* Ga5PtRh4 (P4/mmm): r²SCAN+SOC DOS near EF (about ±0.2 eV) 0.326 states/eV per atom
* WHg2O4 (C2/c), V_O⁰ (3-fold site), 28-atom cell: DFT-PBEsol calculated largest energy gap near the Fermi level 1.550 eV, calculated E_LUMO − E_HOMO 1.550 eV
* Sc5S2 (C2/c), (001) surface, 12.4 Å film: HISS (remark: doubtful: it includes the strain energy of another functional's geometry) surface energy γ 1.3 J/m2
* In6As5Sb (P-4m2): PET-OMat-S+D3(BJ) (machine-learned potential) enthalpy of formation -0.1 eV atom⁻¹